Calculated properties

Task: estimate the embedded-cluster CASCI(3,5) on r²SCAN orbitals result for K2NaGaF6:Cr³⁺ at 1 GPa.
Answer: ²E level 1.964 eV, ⁴T2 absorption 1.827 eV and emission energy 1.503 eV

Q: What does DFT-r2SCAN give for rhombohedral SnF3 in R-3?
A: The calculated band gap is 3.65 eV.